{"compound": "TiAg₈", "space_group": "I4/mmm", "method": "HSE06", "remark": "doubtful: the run may have ended in a false, metastable or unconverged electronic or spin state", "density of electronic states g(E) within roughly 0.4 eV on either side of the Fermi level [states/eV per atom]": 0.394, "spin polarization P close to the Fermi level [%]": 25.52, "maximum spin magnetic moment on a single atom [Bohr magnetons]": 1.566}
{"compound": "BeZnSe₂", "space_group": "P4̄m2", "system": "S_Se defect, 1 out of 16", "method": "PBEsol", "calculated largest spacing between adjacent energy levels near the Fermi level [eV]": 2.378, "calculated highest occupied to lowest unoccupied eigenvalue gap [eV]": 2.378}
{"compound": "RuRh2", "space_group": "I4/mmm", "system": "(001) surface, 17.0 Å film", "method": "HSE06", "E_vac − E_F [eV]": 4.74}
{"compound": "Sb₂S₂Se", "space_group": "C2/m", "system": "P_S defect (3-fold site), 1 out of 12", "method": "HSE06+D3(BJ)", "remark": "doubtful: it includes the strain energy of another functional's geometry", "substitution energy E_sub [eV]": 1.69}
{"compound": "Zr₆CN₂ (101̄0)", "space_group": "P3̄1m", "system": "film thickness 4.9 Å", "method": "r²SCAN", "density of electronic states g(E) within roughly 0.2 eV on either side of the Fermi level [states/eV per atom]": 0.819}
{"compound": "MnFe₂PtNi₂", "space_group": "P4mm", "method": "HISS", "remark": "not the ground state", "calculated band gap [eV]": 0.00}
{"compound": "Cd₂Zn₃S₅ (010)", "space_group": "Cm", "system": "film thickness 7.8 Å", "method": "WC", "ionization potential (IP) [eV]": 6.09}
{"compound": "LiBaGaP₂ (100)", "space_group": "C2/m", "system": "film thickness 16.2 Å", "method": "PBEsol", "surface energy per unit area [J/m^2]": 0.94}
{"compound": "Sr₂Au₃Ag", "space_group": "Cm", "system": "neutral V_Ag defect, 24-atom simulation cell, with respect to the elemental phases", "method": "r²SCAN+SOC", "remark": "doubtful: it includes the strain energy of another functional's geometry", "formation enthalpy [eV]": 0.59}
{"compound": "ZnSc₂Se₄ spinel", "method": "PET-MAD-S 1.6 (machine-learned potential)", "atomic volume [Å3/atom]": 23.8}
{"compound": "Hf6CrPb2", "space_group": "P-62m", "method": "OFR2", "density of electronic states g(E) within roughly 0.4 eV on either side of the Fermi level [states/eV per atom]": 0.823}
{"compound": "NbFeNiGa", "space_group": "F4̄3m", "system": "neutral V_Ga defect, 32-atom supercell", "method": "PBEsol", "mean outward relaxation of the nearest neighbours around the defect [angstrom]": -0.057, "maximum change in position of a host atom [angstrom]": 0.076}
{"compound": "Ag₄Zn₂SnSiO₈", "space_group": "P1", "method": "PBEsol", "heat of formation [eV/atom]": -1.17}
{"compound": "Pt₆AuGa", "space_group": "P4/mmm", "system": "neutral V_Pt defect (next to 4 Au and 8 Pt), 32-atom supercell", "method": "HSEsol", "density of electronic states g(E) within roughly 0.4 eV on either side of the Fermi level [states/eV per atom]": 0.671}
{"compound": "HfTiS₄ (100)", "space_group": "P2₁", "system": "film thickness 11.6 Å", "method": "HSE12", "electron affinity (EA) [eV]": 5.22}
{"compound": "IrPtGe₄ (110)", "space_group": "I4₁/amd", "system": "film thickness 8.4 Å", "method": "PBEsol", "surface energy per unit area [J/m^2]": 1.12}